DFT results

At the r2SCAN+rVV10 level, a (100)-oriented surface of TaVO4 (space group I-4m2, No. 119) (slab thickness = 3.9 Å) shows a net magnetic moment of 0.33 μB/atom.
According to PBE, a (110)-oriented surface of LiGd (space group Pm-3m, No. 221) (slab thickness = 5.2 Å) has a net magnetic moment of 3.79 μB/atom.
According to rev-vdW-DF2, a (001)-oriented surface of CuCo2 (space group P2/m, No. 10) (slab thickness = 6.1 Å) has a net magnetic moment of 1.13 μB/atom.
At the WC level, a (110)-oriented surface of CuNi2Co (space group Pmm2, No. 25) (slab thickness = 8.0 Å) shows a net magnetic moment of 0.73 μB/atom.
According to LDA, the (0001) surface of Ni2O3 (space group R-3c) (8.8 Å film) has a net magnetic moment of 0.37 μB/atom.
According to LDA, a (11-20)-oriented surface of PdFe (space group R-3m, No. 166) (slab thickness = 9.5 Å) has a net magnetic moment of 1.63 μB/atom.
At the PBE level, SnMnSbAsO8 (space group Cm, No. 8) shows a net magnetic moment of 0.41 μB/atom.
At the r2SCAN level, NiDySb (space group F-43m, No. 216) shows a net magnetic moment of 1.66 μB/atom.